Q: What does PET-MAD-S 1.6 (machine-learned potential) give for Zn₂CdMgTe₄ (P3m1, no. 156)?
A: The bulk modulus is 41 GPa.

Q: What does HISS give for CuAgF₃ (Pnma, no. 62)?
A: The net magnetic moment is 0.20 μB/atom.